Calculated properties

| compound | space group | theory | remark | magnetic moment [μB per atom] | observed |
|---|---|---|---|---|---|
| orthorhombic C2O8Sb2Sr | Ccc2 | PBEsol | - | 0.00 | - |
| LiNi2FeO6 | R3 | r²SCAN+U | - | 0.50 | - |
| LaTh3C3N | Pm-3m | PBE | - | 0.00 | - |
| Rh3Pb7 | Im-3m | r2SCAN | - | 0.00 | - |
| hexagonal NiPt4Y | P-6m2 | r2SCAN | - | 0.00 | - |
| tetragonal ReZn4 | I4/m | PBEsol | - | 0.00 | - |
| rhombohedral BaCd2Li3P3 | R3m | r²SCAN+rVV10 | - | 0.00 | - |
| cubic BaCuP | P213 | r²SCAN+rVV10 | - | 0.00 | - |
| hexagonal Li4C2H3 | P-6m2 | r2SCAN | - | 0.00 | - |
| monoclinic AcO6Ra2Ta | C2/m | r2SCAN | - | 0.00 | - |
| Rb3TmU3O12 | R-3m | r2SCAN | 4f moments left out | 0.00 | - |
| orthorhombic AlF4Na | Cmc21 | r²SCAN+rVV10 | - | 0.00 | - |
| triclinic ClF6H2K | P-1 | HSE06 | - | 0.00 | - |
| Rb2Au2Cd | C2/c | r2SCAN | - | 0.00 | - |
| PdSn2 | Fm-3m | PBE | - | 0.00 | - |
| tetragonal I2InK | P4/mmm | r2SCAN | - | 0.00 | - |
| La13Sc11O36 | P-1 | r2SCAN | - | 0.00 | - |
| monoclinic ClOSb | P21/c | r2SCAN | - | 0.00 | - |
| trigonal BiITe | P3m1 | r²SCAN+rVV10 | - | 0.00 | - |
| Ba3HfO5 | P4/mmm | r²SCAN+rVV10 | - | 0.00 | - |
| orthorhombic Cl3In2Tl | Cmcm | r²SCAN+rVV10 | - | 0.00 | - |
| hexagonal GeH | P63/mmc | vdW-DF3-opt2 | - | 0.00 | - |
| hexagonal Fe2N | P63/mmc | r2SCAN | - | 0.00 | Fe2N (ζ, Pbcn): saturation moment per atom = 0.033 μB (0 K) |
| rhombohedral F6Rb3Tl | R-3 | r2SCAN | - | 0.00 | - |